Computed values

## Cl-doped wurtzite CdSe (P6₃mc) with Cl on 1.39% of the Se sites (2.4×10²⁰ cm⁻³), neutral dopant in a periodic supercell, lattice parameters fixed at undoped r2SCAN+rVV10 values, 3m site symmetry
r²SCAN results
remark: not checked against measurements
mean bond distance between the chlorine atom and its first neighbours: 2.799 Å
distance from Cl to its closest neighboring atom: 2.794 Å
largest distance from Cl to a nearest neighbor: 2.813 Å
Cl displacement from the substitutional site: 0.00 Å
average first-nearest-neighbor (1NN) distance at the host site prior to substitution: 2.642 Å

## Zn2SnO4 (P4122) with Cl on 6.25% of the O sites (3.1×10²¹ cm⁻³), periodic array of neutral dopants, site beside 3 Zn and 1 Sn, at the undoped r2SCAN lattice, site symmetry 1
r²SCAN results
remark: not checked against measurements
mean bond distance between the chlorine atom and its first neighbours: 2.434 Å
distance from Cl to its closest neighboring atom: 2.346 Å
largest distance from Cl to a nearest neighbor: 2.493 Å
Cl displacement from the substitutional site: 0.38 Å
average first-nearest-neighbor (1NN) distance at the host site prior to substitution: 2.042 Å